DFT results

Formula  Symmetry  Case  Theory  Remark  ΔE_sub [eV]
AsP3  No. 8  substitutional antimony on the arsenic site, on 1 of 12 sublattice sites  HSE06+D3(BJ)  -  0.3
In2Ga6AsSb7  P1  Sn substituting for In (site 2 of 2), 1 in 6  DFT (LDA)  doubtful  0.5